hydrogenated amorphous silicon carbonitride (a-SiCN:H, 39 at.% H, Si36N22C28H54 cell), one CH4 molecule, at the bottleneck of one cell, ring of 13 Si, 10 C and 3 N atoms, centered 1.67 Å from the nearest atom of the unperturbed glass, shortest contact H–H 1.75 Å
functional: r²SCAN+rVV10
remark: not checked against measurements; the glass is a bond-switching model
bottleneck energy of the easiest permeation path through the glass, relative to the permeant in vacuum: 0.78 eV
diffusion barrier (highest point on the lowest-barrier path through the glass, relative to the lowest-energy site): 1.08 eV
ZPE-corrected minus uncorrected permeation barrier: 0.11 eV

OSG (SiCOH) with one methyl group per three Si atoms (modeled as Si30C10O55H30), one HCl molecule
functional: PBE0-D3(BJ) on r²SCAN+rVV10 geometries
remark: not checked against measurements; the glass is a bond-switching model; in some cells one of the path's saddles is unconfirmed, so the barrier may be too low, or the top is approximate, as no saddle converged, or what the saddle joins is unconfirmed, or a lower path may be missing
median permeation barrier over 5 cells (highest point on the lowest-barrier path through the glass, relative to the free gas): 0.44 eV
median diffusion activation energy ED (5 cells, maximum along the most favourable pathway through the glass, measured from the most stable site): 0.88 eV